Computed values

Cu2ZnSiSeS3 [Cm] / DFT-HSE06 / enthalpy of formation: -0.66 eV/atom
Ni$_2$(TeO$_3$)Cl$_2$ [#11] / r2SCAN+U+rVV10 / enthalpy of formation: -1.13 eV/atom
ordered YSe$_{0.8}$S$_{0.2}$ [#139] / r2SCAN+rVV10 / enthalpy of formation: -2.08 eV/atom
PdP$_2$O$_6$ [#53] / DFT-r2SCAN / enthalpy of formation: -1.87 eV/atom
Al$_5$As$_3$Se$_3$ [#25] / DFT-r2SCAN / enthalpy of formation: -0.79 eV/atom
Sc$_3$GaN [#221] / DFT-r2SCAN / enthalpy of formation: -1.29 eV/atom
wurtzite magnesium selenide / DFT-r2SCAN / enthalpy of formation: -1.47 eV/atom; vs observed: MgSe (NaCl type (B1), Fm-3m): formation enthalpy = -272 kJ/mol, or -1.41 eV/atom (298 K)
chalcopyrite copper gallium sulfide / HSEsol / enthalpy of formation: -0.76 eV/atom
WSi [P4/nmm] / DFT-r2SCAN / enthalpy of formation: -0.22 eV/atom
alpha-Ga2O3 [R-3c] / r2SCAN+rVV10 / enthalpy of formation: -2.14 eV/atom; vs observed: Ga2O3 (β, C2/m): formation enthalpy = -260.3 kcal/mol, or -2.258 eV/atom (298 K)
Ba$_2$PrSbO$_6$ [#148] / DFT-r2SCAN / enthalpy of formation: -2.83 eV/atom
Ca6TiO8 [Fm-3m] / r2SCAN+rVV10 / enthalpy of formation: -3.35 eV/atom
Al$_2$(CN$_2$)$_3$ [#167] / DFT-HSE06 / enthalpy of formation: -0.42 eV/atom
ZnAlPSe [#31] / r2SCAN+rVV10 / enthalpy of formation: -0.77 eV/atom
1T-TiSe2 [P-3m1] / optB86b-vdW / enthalpy of formation: -1.15 eV/atom
SmAl3Br12 [P3121] / r2SCAN+rVV10 / enthalpy of formation: -1.46 eV/atom